Computed values

According to r2SCAN on HSE06 geometries, Ni incorporated on the Al sublattice (Ni_Al) in wurtzite aluminum nitride (charge -1, spin 1, about Cs symmetry, nucleus: Al with 4 N at 1.85 to 1.92 Å, 3.06 Å from the atom with the most spin) has an aluminum-27 nuclear quadrupole coupling eQV_zz/h of -4.53 MHz and a Voronoi spin population of the atom of 0.003 electrons.
According to DD-PBE0 on HSE06 geometries, the C–Zr complex (C_Al–Zr_Al) in alpha-alumina (space group R-3c) (charge +1, spin 1/2, about C3 symmetry, nucleus: Al with 6 O at 1.82 to 2.14 Å, 3.19 Å from the atom with the most spin, mean of 3 alike) (remark: this charge is never the stable one) has an aluminum-27 nuclear quadrupole coupling eQV_zz/h of 5.32 MHz and a Voronoi spin population of the atom of 0.006 electrons.